DFT results

crystal  space group  case  functional  result
tetragonal AlBAs2  P-4m2  (001) in-plane biaxial strain of +2%  GGA-PBEsol  out-of-plane strain ε⊥ for the (001) orientation -1.343 %
tetragonal B2PSb  P-4m2  at 8 GPa  GW (G0W0 from PBEsol)  calculated min. direct gap 1.144 eV
B1 MgS  -  at 15 GPa  GW (G0W0 from PBE)  calculated min. direct gap 6.608 eV
tetragonal Ag2NiRh  P4/mmm  -  GGA-PBEsol  longitudinal sound velocity vl (polycrystalline) 4.756 km s⁻¹; speed of sound (shear waves, polycrystal) 2.294 km s⁻¹; elastic Debye temperature θD 316.6 K